Computed values

ZrMo2O8 (space group P-31c, #163) / r²SCAN+rVV10 / magnetic moment: 0.00 μB per atom
Li24MgZn7P4 (space group P3m1, #156) / DFT (r2SCAN) / magnetic moment: 0.00 μB per atom
TaGe2 (space group Fddd, #70) / DFT (r2SCAN) / magnetic moment: 0.00 μB per atom
Cs3Sr2Ta3O10 (space group I4/mmm, #139) / r²SCAN+rVV10 / magnetic moment: 0.00 μB per atom
FeIrGaGe (space group F-43m) / DFT (r2SCAN) / magnetic moment: 0.00 μB per atom
NiIrGe2 (space group P21, #4) / r²SCAN+rVV10 / magnetic moment: 0.00 μB per atom
Na3VSe4 (space group R3c, #161) / r²SCAN+rVV10 / magnetic moment: 0.00 μB per atom
In2Ti6N7 (space group P-3m1) / DFT (r2SCAN) / magnetic moment: 0.00 μB per atom
NdB6 (space group Pm-3m) / DFT-PBEsol (remark: 4f moments left out) / magnetic moment: 0.00 μB per atom
CuPd7S8 (space group Pm, #6) / DFT (r2SCAN) / magnetic moment: 0.00 μB per atom
Cs2La2Ti3O10 (space group C2/c, #15) / r²SCAN+U+rVV10 / magnetic moment: 0.00 μB per atom
GeAs (space group P-3m1, #164) / DFT (r2SCAN) / magnetic moment: 0.00 μB per atom
NaSrSnSe (space group F-43m, #216) / DFT (r2SCAN) / magnetic moment: 0.00 μB per atom
Cu3Ga9O16 (space group P-1, #2) / r²SCAN+U+rVV10 / magnetic moment: 0.00 μB per atom
NbSCl (space group P63mc, #186) / HSE06+D3 / magnetic moment: 0.00 μB per atom
CrMoN2 (space group P63/mmc, #194) / DFT (r2SCAN) / magnetic moment: 0.00 μB per atom
CdAlAsS (space group Pmn21) / DFT (r2SCAN) / magnetic moment: 0.00 μB per atom
GeSe2 (space group Fd-3m, #227) / r²SCAN+rVV10 / magnetic moment: 0.00 μB per atom
Ta3Ru2Hg2 (space group I4/mmm, #139) / DFT (r2SCAN) / magnetic moment: 0.00 μB per atom
BiRe2O6 (space group C2/c, #15) / r²SCAN+rVV10 / magnetic moment: 0.00 μB per atom
La2BiS (space group R-3m) / r²SCAN+rVV10 / magnetic moment: 0.00 μB per atom
YCu3O6 (space group I41/a, #88) / r²SCAN+U / magnetic moment: 0.00 μB per atom
Y3As2Se (space group Immm, #71) / DFT (r2SCAN) / magnetic moment: 0.00 μB per atom
ScNb3O6 (space group P6322, #182) / HSEsol / magnetic moment: 0.00 μB per atom
Sr3Bi2O (space group Cmcm, #63) / r²SCAN+rVV10 / magnetic moment: 0.00 μB per atom
ScMgBi2 (space group P-3m1, #164) / r²SCAN+rVV10 / magnetic moment: 0.00 μB per atom
InV2O4 (space group I41/amd) / DFT (r2SCAN) / magnetic moment: 0.00 μB per atom
Ni8Al2Si (space group P4/mmm, #123) / DFT (r2SCAN) (remark: the magnetic order is undecided) / magnetic moment: 0.00 μB per atom
Ta8Mo4AsSe23 (space group Cm) / r²SCAN+rVV10 (remark: the magnetic order is undecided) / magnetic moment: 0.03 μB per atom
Sc7ThN8 (space group Fm-3m, #225) / DFT (r2SCAN) / magnetic moment: 0.00 μB per atom
BeCo23O24 (space group P1, #1) / hybrid DFT (HSE06) (remark: the magnetic order is undecided) / magnetic moment: 0.06 μB per atom
Gd2Mn2O7 (space group Ima2, #46) / DFT (r2SCAN) / magnetic moment: 0.00 μB per atom